{"compound": "Mn11Pd21", "space_group": "P4/mmm", "system": "at 300 K", "method": "DFT (r2SCAN)", "frequency below which heat is carried in 100 nm grains (50%) [cm-1]": 70, "frequency below which heat is carried in 100 nm grains (90%) [cm-1]": 148}
{"compound": "Tb2Ti2O5S2", "space_group": "I4/mmm", "system": "at 300 K", "method": "DFT (r2SCAN)", "frequency below which heat is carried in 100 nm grains (50%) [cm-1]": 95, "frequency below which heat is carried in 100 nm grains (90%) [cm-1]": 353}
{"compound": "Sr3TaAs3O", "space_group": "Pnma", "system": "at 300 K", "method": "r2SCAN+rVV10", "frequency below which heat is carried in 100 nm grains (50%) [cm-1]": 50, "frequency below which heat is carried in 100 nm grains (90%) [cm-1]": 97}
{"compound": "CoHoCsSe₃", "space_group": "Cmcm, orthorhombic", "system": "evaluated at temperature T = 600 K", "method": "r2SCAN+rVV10", "frequency below which heat is carried in 100 nm grains (50%) [cm-1]": 45, "frequency below which heat is carried in 100 nm grains (90%) [cm-1]": 107}
{"compound": "Rb₄SiTe₄", "space_group": "P4₂/nmc, tetragonal", "system": "evaluated at temperature T = 300 K", "method": "r2SCAN+rVV10", "frequency below which heat is carried in 100 nm grains (50%) [cm-1]": 24, "frequency below which heat is carried in 100 nm grains (90%) [cm-1]": 54}
{"compound": "Sr₂GeO₄", "space_group": "I4/mmm, tetragonal", "system": "evaluated at temperature T = 600 K", "method": "DFT (r2SCAN)", "frequency below which heat is carried in 100 nm grains (50%) [cm-1]": 98, "frequency below which heat is carried in 100 nm grains (90%) [cm-1]": 385}
{"compound": "K2BeO2", "space_group": "P21/c", "system": "at 300 K", "method": "DFT (r2SCAN)", "frequency below which heat is carried in 100 nm grains (50%) [cm-1]": 53, "frequency below which heat is carried in 100 nm grains (90%) [cm-1]": 194}
{"compound": "FeCl₃", "space_group": "P312, trigonal", "system": "evaluated at temperature T = 300 K", "method": "r2SCAN+U+rVV10", "frequency below which heat is carried in 100 nm grains (50%) [cm-1]": 53, "frequency below which heat is carried in 100 nm grains (90%) [cm-1]": 131}